Simulation summary

Crystal  Symmetry  System  measured  Theory  Remark  Result
Fe3Pt  -  (111) thin film, about 11 Å thick, with Ru for the outermost Fe  -  PBEsol  -  density of electronic states g(E) within roughly 0.2 eV on either side of the Fermi level 1.359 states/eV per atom; spin polarization around the Fermi energy 8.67 %; largest local magnetic moment (spin contribution) 2.562 μB
PtPdGeSi  Pmc21  (010) surface, 6.1 Å film  -  r2SCAN  -  surface energy σ 1.61 J/m²
SrPbTi2O6  P4mm, no. 99  chlorine atom occupying an oxygen lattice site (4-fold site), 16.7% Cl  -  PBEsol  -  a 5.493 Å; cell length c 5.100 Å; mean dopant–nearest-neighbour distance 2.375 Å; change in cell volume per atom 26.95 %
BiSbTe3  R3m, no. 160  -  -  SevenNet-0+D3(BJ) (machine-learned potential)  -  cell volume per atom 32.4 Å^3/atom
WSeS (tungsten sulfide selenide)  -  atomically thin sheet  -  r2SCAN  doubtful  conduction band minimum below the vacuum level 3.95 eV
V2Al5  P4/mbm  (100) surface, 4.5 Å film  -  PBEsol  -  electron work function 4.19 eV
HfO2 (hafnium dioxide)  P-3m1, no. 164  atomically thin sheet, 2 layers  HfO2 (phase not stated): electron affinity = 2.5 eV  r2SCAN  -  conduction band minimum below the vacuum level 2.99 eV
MgZnO2  Cmmm  (010) surface, 15.4 Å film  -  LDA  -  average nearest-neighbor distance ⟨dNN⟩ 1.905 Å; film thickness (nucleus to nucleus) 14.51 Å; minimum nearest-neighbour distance 1.873 Å
FeTeS  P21/c, no. 14  (010)-oriented surface, 8.9 Å film  -  PBE  doubtful  density of electronic states g(E) within roughly 0.2 eV on either side of the Fermi level 0.680 states/eV per atom
ZnNi3O4  R-3m, no. 166  gallium atom occupying a nickel lattice site, 1 in 12  -  r2SCAN  doubtful: it includes the strain energy of another functional's geometry  substitution energy 0.06 eV
CoAl2  P-3m1, no. 164  -  -  PBE  -  a 2.784 Å; cell length c 6.116 Å
Sc5InN6  C2/m  -  -  HSE03  -  calculated lowest direct bandgap 1.379 eV
Al4Hf2C5  R-3m, no. 166  -  -  PBE  -  density of electronic states g(E) within roughly 0.4 eV on either side of the Fermi level 0.149 states/eV per atom
RhSi (rhodium monosilicide)  P21/c, no. 14  -  RhSi (P213): formation enthalpy = -122.17 kJ/mol  PET-MAD-S 1.6 (machine-learned potential)  -  formation energy per atom -0.82 eV per atom
GeSb2Te4 (GST-124)  R3m, no. 160  atomically thin sheet, 1 layer  -  vdW-DF2  -  calculated VBM–CBM gap 0.49 eV
SnSi2GeO8  P2, no. 3  -  -  PBEsol  -  cell volume per atom 9.1 Å^3/atom
InGaSSe  R3m, no. 160  atomically thin sheet, 1 layer  -  LDA  doubtful  ionisation energy 5.94 eV
TiMoCoAl5  P4/mmm  -  -  PBE  -  density of electronic states g(E) within roughly 0.4 eV on either side of the Fermi level 0.741 states/eV per atom
Be2Cr  P63/mmc, no. 194  (10-10)-oriented surface, 3.6 Å film  -  vdW-DF-cx  doubtful: it includes the strain energy of another functional's geometry  surface energy σ 3.93 J/m²
PdAu  R-3m, no. 166  (11-20)-oriented surface, 8.4 Å film  -  LDA  -  density of electronic states g(E) within roughly 0.2 eV on either side of the Fermi level 1.037 states/eV per atom
ScTaO4 (scandium orthotantalate)  Cmmm, no. 65  tungsten atom occupying a tantalum lattice site, under -3% of biaxial strain in the (100) plane ({110} on the underlying tetragonal axes), 1 in 4  -  PBEsol  doubtful: the moment doesn't fit the electron count, so bands are partly filled on this k-mesh  net spin magnetic moment per cell 0.664 μB; largest local magnetic moment (spin contribution) 0.417 μB
4H-SnS2  P63mc  sheet, 2 layers  -  LDA  -  cleaving energy 0.17 J/m²
Ir4Pt2CoNiSi8  Cm, no. 8  -  -  LDA  -  density of electronic states g(E) within roughly 0.4 eV on either side of the Fermi level 0.226 states/eV per atom; energy of mixing ΔE_mix (reference states: Ir2PtNiSi4 and Ir2PtCoSi4, both in space group Pm) -8.989 meV/atom
SrSi2  R-3m  -  -  r2SCAN+D3(BJ)  -  density of electronic states g(E) within roughly 0.2 eV on either side of the Fermi level 0.164 states/eV per atom; mean Fermi speed 4.237 10⁵ m/s
Mg3CdZn2O6  P3m1, no. 156  nickel atom occupying a zinc lattice site (site 1 of 2), 1 in 6  -  HSE06  doubtful  calculated width of the largest electronic gap close to EF 1.128 eV
Ga5AsSb4  Cm  -  -  r2SCAN  -  average distance between Ga and its 4 nearest neighbours 2.617 Å
LuY  R-3m, no. 166  (10-10)-oriented surface, 6.0 Å film  -  PBEsol  -  electron work function 3.03 eV
ordered Ta0.5Nb0.5P  Pc, no. 7  (010)-oriented surface, 9.4 Å film  -  PBEsol  -  average nearest-neighbor distance ⟨dNN⟩ 2.460 Å; film thickness (nucleus to nucleus) 8.402 Å; minimum nearest-neighbour distance 2.361 Å
CaZnBiF  P4/nmm, no. 129  -  -  LDA  -  formation energy per atom -1.72 eV per atom
ordered Zr0.5Ti0.5O2  -  (001) thin film, about 8 Å thick ({001} on the underlying tetragonal axes)  -  HSE06  -  calculated VBM–CBM gap 3.95 eV
Ga5AlP3As3  Pm  neutral P vacancy (site 1 of 3), 24-atom cell  -  PBE  -  calculated occupied-unoccupied gap 0.000 eV
InGaS3  Cc, no. 9  -  -  AM05  doubtful  reciprocal of the direction-averaged inverse hole effective mass 0.705 m0